Computed values

According to MACE-MPA-0 (machine-learned potential), BaPt₃O₆ (Cmmm) has an E_form of -1.07 eV atom⁻¹.

According to GGA-PBE, MgGa₂P₂ (R3̄m) has an E_form of -0.40 eV atom⁻¹.